Simulation summary

[PET-MAD-S 1.6 (machine-learned potential)] tetragonal Sr4SnS5 (space group I4/m, tetragonal): E_f = -2.08 eV atom⁻¹
[LAK] hexagonal hafnium monosulfide (space group P63/mmc, hexagonal): E_f = -1.42 eV atom⁻¹
[RPA@r2SCAN] trigonal SrNiSeO6 (space group P312, trigonal): E_f = -1.43 eV atom⁻¹
[PBEsol] orthorhombic CaNiSi2 (space group Cmmm, orthorhombic): E_f = -0.62 eV atom⁻¹
[r²SCAN] cubic ScZrP2 (space group Fd-3m, cubic): E_f = -1.63 eV atom⁻¹
[PBEsol] TlLuTe2 (space group P63/mmc): E_f = -0.94 eV atom⁻¹
[PBEsol] SrScAgTe3 (space group Cmcm): E_f = -1.10 eV atom⁻¹
[r²SCAN] tetragonal PtNiAl2 (space group P4/mmm, tetragonal): E_f = -0.85 eV atom⁻¹
[SevenNet-0 (machine-learned potential)] rhombohedral BaPbScNbO6 (space group R3, rhombohedral): E_f = -2.71 eV atom⁻¹
[PET-OMAD-S (machine-learned potential)] tetragonal Y2Pd3ZnSi4 (space group P-4m2, tetragonal): E_f = -0.88 eV atom⁻¹
[PBEsol] orthorhombic BaGe6 (space group Cmcm, orthorhombic): E_f = -0.21 eV atom⁻¹
[optB88-vdW] tetragonal Ir2PtNi (space group I-4m2, tetragonal) (remark: doubtful: it includes the strain energy of another functional's geometry): E_f = 0.01 eV atom⁻¹
[mBEEF] hexagonal ordered In0.5Al0.5Sb (space group P63mc, hexagonal) (remark: doubtful: it includes the strain energy of another functional's geometry): E_f = 0.01 eV atom⁻¹
[HSE06] MnFe3Co (space group I4mm) (remark: doubtful: it includes the strain energy of another functional's geometry): E_f = 0.10 eV atom⁻¹
[HSE06] RuPt3Al4 (space group P4/mmm): E_f = -1.10 eV atom⁻¹
[r2SCAN-L] trigonal MoAl5 (space group P321, trigonal) (remark: doubtful: it includes the strain energy of another functional's geometry): E_f = -0.26 eV atom⁻¹
[PET-OMat-S (machine-learned potential)] MnFe5Al4 (space group P4/mmm): E_f = -0.27 eV atom⁻¹
[PBEsol] cubic BaSiCl6 (space group Fm-3m, cubic): E_f = -1.55 eV atom⁻¹
[PET-OMat-S (machine-learned potential)] orthorhombic ordered Hf1.5Ti0.5Ir3 (space group Amm2, orthorhombic): E_f = -0.68 eV atom⁻¹
[SOGGA] triclinic CrPtF6 (space group P-1, triclinic), FM ordering (remark: doubtful: it includes the strain energy of another functional's geometry): E_f = -1.78 eV atom⁻¹
[GAM] trigonal Ta2HfS4Te2 (space group P3m1, trigonal) (remark: doubtful: it includes the strain energy of another functional's geometry): E_f = -0.46 eV atom⁻¹
[PBEsol] tetragonal Ti4CoPt (space group P4/mmm, tetragonal): E_f = -0.50 eV atom⁻¹
[PBEsol] hexagonal RbIrS2 (space group P63/mmc, hexagonal): E_f = -0.75 eV atom⁻¹
[WC] orthorhombic MgPb2ZnTe4 (space group Pmm2, orthorhombic): E_f = -0.30 eV atom⁻¹
[r²SCAN] tetragonal Ag4Cu3 (space group I4/mmm, tetragonal): E_f = 0.08 eV atom⁻¹
[r²SCAN] trigonal PdNi6Au2In3 (space group P3m1, trigonal) (remark: doubtful: it includes the strain energy of another functional's geometry): E_f = 0.02 eV atom⁻¹
[rMS-RPBEl] tetragonal AuCu2In2 (space group I4mm, tetragonal) (remark: doubtful: it includes the strain energy of another functional's geometry): E_f = 0.01 eV atom⁻¹
[LAK] Si2CGe (space group C2/m) (remark: doubtful: it includes the strain energy of another functional's geometry): E_f = 1.19 eV atom⁻¹
[SCAN] ScGeSbS4 (space group R3m) (remark: doubtful: it includes the strain energy of another functional's geometry): E_f = -0.89 eV atom⁻¹
[r2SCAN+SOC] Zr6C (space group P-31m): E_f = -0.27 eV atom⁻¹
[PBEsol] hexagonal PdNi7 (space group P-6m2, hexagonal): E_f = 0.06 eV atom⁻¹
[PBEsol] cubic LiLuNiPb (space group F-43m, cubic): E_f = -0.41 eV atom⁻¹